{"compound": "SiGeO4", "space_group": "Pnc2", "method": "rSCAN", "remark": "doubtful: it includes the strain energy of another functional's geometry", "mixing energy relative to GeO2 and SiO2 in the Pbcn structure [meV atom⁻¹]": 18.11}